Zr₂InN MAX phase, -1.6% equibiaxial strain in (0001) by SevenNet-0 (machine-learned potential) -> mean atomic volume 17.6 A^3/atom
Ba2TaNbO7 [Amm2] by hybrid DFT (HSE06) -> calculated Eg^dir 4.055 eV
C₈H₁₀ClNO [P-1] by r2SCAN+D3(BJ)-ATM (remark: doubtful) -> directionally averaged hole effective mass (harmonic mean) 2.408 m0
LiAg₂BiSe₄ [I-4] by DFT (PBEsol) -> ΔHf -0.23 eV atom⁻¹
sodium tin bromide (NaSnBr₃) [P1], Cm-ordered, unlike-pair fraction 14% by r2SCAN+rVV10 (remark: doubtful: it includes the strain energy of another functional's geometry) -> total-energy difference E − E(ordered Cmc21) -2.501 meV/atom
TiMoVO₆ [P-31c], in the unit cell of TiMoTaO₆ by DFT (PBEsol) -> net magnetization 0.33 μB/atom
Ti₂Si₅C₇ [R3m], -0.75% equibiaxial strain in (0001) by hybrid DFT (HSE06) -> calculated Eg^dir 1.865 eV
TiV₃C₃ [R3m], -3% equibiaxial strain in (0001) by r2SCAN+rVV10 -> D(E) averaged from about 0.2 eV below to about 0.2 eV above EF 0.597 states/eV per atom
NbMoC₂ [P-62m] by HSEsol (remark: doubtful: the average over energy may be far from the value at the Fermi level itself, and can even change the other way) -> D(E) averaged from about 0.4 eV below to about 0.4 eV above EF 0.475 states/eV per atom
dicalcium manganate (Ca₂MnO₄) [I4/mmm] by DFT (r2SCAN) (remark: not the ground state) -> ΔHf -2.80 eV atom⁻¹
NbWS₂Se₂ [Pm], +0.8% equibiaxial strain in (001) by r2SCAN+D3(BJ) -> D(E) averaged from about 0.4 eV below to about 0.4 eV above EF 0.344 states/eV per atom, elastic strain energy 1.803 meV/atom, direction-averaged in-plane stress σip (positive for tension) 1.934 GPa
C2H3AuClN [P21/m], at 1.5 GPa by rVV10 -> lowest optical-branch frequency at the BZ center (negative for an imaginary mode) 27.01 cm⁻¹
SiNH₆F [R3m], pressure: 0.5 GPa by HSE06+D3 -> calculated Eg^dir 6.611 eV, median energy of optical excitations 12.06 eV
In₂HfSiO₇ [Cm], +1.6% [001] uniaxial strain, lateral dimensions fixed by GW (G0W0@HSE06) -> calculated Eg^dir 5.167 eV
S₂As₂O₉ [P2₁/c], pressure: 1.5 GPa by optB88-vdW (remark: doubtful) -> directionally averaged hole effective mass (harmonic mean) 2.507 m0
ZrTeSe₄ [C2/m], -1.5% equibiaxial strain in (100) by HSE06+D3 (remark: doubtful) -> electron effective mass m* 0.19 m0
TiAu₄ [I4/m], -2% equibiaxial strain in (001) by hybrid DFT (HSE06) (remark: doubtful: the average over energy may be far from the value at the Fermi level itself, and can even change the other way) -> D(E) averaged from about 0.2 eV below to about 0.2 eV above EF 0.406 states/eV per atom
Ta4Au [Fmmm], -0.8% biaxial strain in the (001) plane by EAM (force field) (remark: doubtful: it relaxed to a cell whose proportions differ from the given one's by over 8%) -> mean atomic volume 18.0 A^3/atom
C6H11F6N2P [P21/c], at 2 GPa by DFT (LDA) -> calculated band gap 4.75 eV
Mg₃HfCo₈ [P3m1] by hybrid DFT (HSE06) -> calculated band gap 0.00 eV
ScYAl2N4 [Cmmm], at 6 GPa by PET-MAD-S 1.6 (machine-learned potential) -> mean atomic volume 10.7 A^3/atom
MoFeIr₂ [P4/mmm], +2.4% [001] uniaxial strain, lateral dimensions fixed by DFT (PBEsol) -> D(E) averaged from about 0.2 eV below to about 0.2 eV above EF 0.757 states/eV per atom, ⟨vF⟩ 3.975 10⁵ m/s, elastic strain energy 12.85 meV/atom, applied uniaxial stress (σ > 0 for tension) 12.56 GPa
In5P3Sb2 [Imm2], +1.5% biaxial strain in the (001) plane by PET-MAD-S 1.6 (machine-learned potential) -> elastic strain energy 2.832 meV/atom, direction-averaged in-plane stress σip (positive for tension) 1.014 GPa
In5N2Sb3 [Imm2] by DFT (r2SCAN) -> density 6.250 g/cm^3, average distance from each atom to its closest neighbor 2.388 angstrom, a-axis lattice constant 4.121 angstrom, b-axis length 20.96 angstrom, cell length c 5.952 angstrom, average nearest-neighbor distance at the 4-coordinate N site 2.250 angstrom
YZr₄TiGe₄ [P4/m] by LDA (VWN) -> calculated band gap 0.00 eV
Hf2TlC [P63/mmc], +3% uniaxial strain along [0001] by DFT (PBEsol) -> D(E) averaged from about 0.2 eV below to about 0.2 eV above EF 0.242 states/eV per atom, elastic strain energy 9.652 meV/atom, applied uniaxial stress (σ > 0 for tension) 6.332 GPa
Na₅AuAs₂ [R-3m] by MACE-MPA-0 (machine-learned potential) -> ΔHf -0.47 eV atom⁻¹
SbAl4PAs4 [Imm2] by DFT (PBEsol) -> lowest optical-branch frequency at the BZ center (negative for an imaginary mode) -36.63 cm⁻¹
InBiSe₂ [C2/c] by DFT (r2SCAN) -> D(E) averaged from about 0.2 eV below to about 0.2 eV above EF 0.180 states/eV per atom
RbMg₄Sb₃ [P4/mmm], +1% uniaxial strain parallel to [001] by DFT (r2SCAN) -> calculated Eg^dir 1.558 eV
BaAs₂O₆ [C2/c], +0.75% uniaxial strain parallel to [001] by hybrid DFT (HSE06) -> calculated Eg^dir 4.974 eV, elastic strain energy 0.306 meV/atom, applied uniaxial stress (σ > 0 for tension) 1.016 GPa
Ta₂TiCo₉ [R3m] by EAM (force field) -> compression modulus 194 GPa